HSE06 on r²SCAN geometries gives an O atom (bonded to 2 Ga and 1 Zn; 2.32 Å from the defect) at interstitial H (charge -1; as a hydroxyl; nearest metals In at 2.7 Å, In at 2.8 Å, In at 2.8 Å, Ga at 2.9 Å and Zn at 3.3 Å) in a-InGaZnO (In:Ga:Zn = 3:1:2) (remark: such values missed their lab check; a learned potential made the glass; it may ionize in a larger cell; metals trap two of the electrons, and in HSE06 such forms are almost never as stable as charge +1) a ¹⁷O quadrupole coupling C_Q (eQV_zz/h) of 4.81 MHz.